DFT results

compound  space group  method  calculated smallest vertical gap minus fundamental gap at the TASK level [eV]
InGa2Se4  Cc, no. 9  TASK  0.04
InWO4  Pnma, no. 62  TASK  0.11
Li2In4AlAs3Se4  I-4m2  TASK  0.00
Cs2AgGaBr4Cl2  I4/mmm  TASK  0.00